Calculated properties

r²SCAN gives the crystalline Hf3Zr–Al2O3 interface, with 7 O/nm² at the interface (remark: a learned potential made the glass; this method failed its lab check) an effective gate work function φm,eff of 3.398 eV.

r²SCAN gives the Ti2Cu3/β-Ga2O3(001) contact a specific interfacial energy of -2.93 J m-2.

a dielectric-dependent hybrid + SOC gives Ca0.5Pb0.5Zr0.25Hf0.75O3/SrZrO3 on SrZrO3(001) an Ev(Ca0.5Pb0.5Zr0.25Hf0.75O3) - Ev(SrZrO3) of 1.368 eV, a calculated band gap Eg of Ca0.5Pb0.5Zr0.25Hf0.75O3 of 4.430 eV and a calculated band gap Eg of SrZrO3 of 5.925 eV.

r2SCAN+rVV10 with HSE06 band edges gives Pnma NdBO3(101) on P-421m AgYTe2(001) (remark: 4f levels left out) an Ev(NdBO3) - Ev(AgYTe2) of -3.30 eV and an Ec(NdBO3) - Ec(AgYTe2) of 1.68 eV.

r2SCAN+rVV10 with HSE06 band edges predicts that P2_12_12_1 GeF2(011) deposited on P-4m2 InGaSb2(100) [zincblende (110)] has an Ev(GeF2) - Ev(InGaSb2) of -2.88 eV and an Ec(GeF2) - Ec(InGaSb2) of 2.14 eV.

r2SCAN+rVV10 predicts that P21/m MoTe2(001) on C2/m TaSb2(10-1) has a work of separation of 0.31 J m-2, a shortest nearest-neighbor distance across the interface of 3.28 Å and a work function difference (MoTe2 minus TaSb2) of -0.14 eV.

a dielectric-dependent hybrid + SOC predicts that the interface of LaInO3 with BaSnO3 grown on LaInO3(001) has an Ev(LaInO3) - Ev(BaSnO3) of 0.551 eV, a calculated band gap Eg of LaInO3 of 4.780 eV and a calculated band gap Eg of BaSnO3 of 3.041 eV.

r2SCAN with HSE06 band edges gives the YB2/Ge(100) contact (remark: this method failed its lab check) a ΦBn of 0.15 eV and a ΦBp of 0.50 eV.

r²SCAN gives a Ga0.6Hf0.4O1.7/AlGaAs2 stack (remark: a learned potential made the glass; this method failed its lab check) a volumetric mass density of the gate dielectric of 6.637 g cm⁻³ and an ε∞ of the gate dielectric of 3.591.

r²SCAN predicts that the HfH2/ZnO(10-10) contact has a specific interfacial energy of -3.42 J m-2.

r2SCAN+rVV10 with HSE06 band edges gives a P-3m1 PtTe2(0001) contact to Ia-3 Dy2O3(110) (remark: this method failed a lab check: a barrier's change between two metals on one substrate; 4f levels left out) a ΦBn of 3.32 eV and a ΦBp of 2.17 eV.

r2SCAN+rVV10 predicts that Pm-3m LaSn3(110) on Pca21 HfO2(100) has a shortest nearest-neighbor distance across the interface of 2.33 Å and an interface dipole of -0.77 eV.

r2SCAN+rVV10 gives Fd-3m MgAl2O4(100) on Fm-3m Ni(100) (remark: an idealized interface; this method failed its lab check) an inverse areal capacitance of the interface with ions free to relax of 0.4 m²/F and an excess equivalent oxide thickness Δteq with ions relaxed in the field of 0.2 Å.

r²SCAN gives silicon replacing germanium at the interface between NiGe(010) and Ge(001) (1.55×10¹⁴ cm⁻²) (remark: an idealized interface; this method failed its lab check) a relative energy when substituting for Ge in the bulk-like region of Ge (main interface site = 0) of 0.39 eV, a relative energy (Ge site in the 7th atomic layer of Ge vs. main interface site) of 0.39 eV, an energy difference ΔE (substitutional site in the 3rd Ge atomic plane minus main interfacial site) of 0.40 eV, a total energy with the impurity replacing Ge in the first atomic layer of Ge minus that with it at the main interface site of 0.31 eV, an energy at the Ge site in the second atomic layer of NiGe relative to the main interface site of 0.03 eV and a site energy for Ge-site substitution in the third atomic plane of NiGe (referenced to the main interfacial site) of 0.00 eV.

r2SCAN+rVV10 predicts that Fm-3m La(111) on top of P6_3mc AlN(10-10) has a shortest nearest-neighbor distance across the interface of 2.59 Å and an interface dipole of -0.08 eV.

r2SCAN+rVV10 predicts that P2_1/c La2Si2O7(001) on top of P-6m2 WN(10-10) (remark: this method missed its lab check) has a bulk static εr of the film material along the surface normal of 10.7 and a bulk high-frequency dielectric constant of the film material along the film normal of 3.27.